| crystal | symmetry | method | result |
|---|---|---|---|
| Eu2 Pt7 | P6$_{3}$/mmc | r2SCAN meta-GGA | volume 18.7 Å³/atom |
| Hf5 Sb6 Zr5 | Amm2 | r2SCAN meta-GGA | states at the Fermi level 0.70 per eV per atom |
| Cu1 La2 S5 Sc1 | Cmc2$_{1}$ | r2SCAN meta-GGA | electron mass (along a) 1.0 m_e; electron mass (along c) 1.1 m_e; electron mass (along b) 3.8 m_e |
| Fe1 Nb2 Pd1 | P4/mmm | r2SCAN meta-GGA | electrons per atom (filled shells, Nb 4d) 4.3; band centre from the Fermi level (filled shells, Nb 4d) -2.39 eV; electrons per atom (filled shells, Fe 3d) 6.7; band centre from the Fermi level (filled shells, Fe 3d) -2.25 eV; electrons per atom (filled shells, Pd 4d) 9.2; band centre from the Fermi level (filled shells, Pd 4d) -3.59 eV |
| SrLa14Y | P4/mmm | r2SCAN meta-GGA | electrons per atom (filled shells, La 5d) 2.3; band centre from the Fermi level (filled shells, La 5d) -0.89 eV; electrons per atom (filled shells, La 4f) 0.1; band centre from the Fermi level (filled shells, La 4f) -0.59 eV; electrons per atom (filled shells, Y 4d) 1.7; band centre from the Fermi level (filled shells, Y 4d) -0.78 eV |
| BaCa5Mg4 | P4/mmm | r2SCAN meta-GGA | absorption of a small sphere in water (400 to 700 nm) 40 μm²/μm³; absorption of a small sphere in water (700 to 1350 nm) 7.2 μm²/μm³ |
| Cr2 In1 S4 | Fd$\bar{3}$m | r2SCAN meta-GGA | log moment slope with log volume 0.43; hydrostatic bulk modulus 83.3 GPa |
| Co2 Fe1 Mn1 | P4/mmm | r2SCAN meta-GGA | plasma frequency 4.48 eV; rms Fermi velocity 5.36 ×10⁵ m/s; resistivity times mean free path 14.9 ×10⁻¹⁶ Ω m²; lowest plasma frequency 4.42 eV; highest plasma frequency 4.60 eV; resistivity times mean free path along best axis 13.8 ×10⁻¹⁶ Ω m² |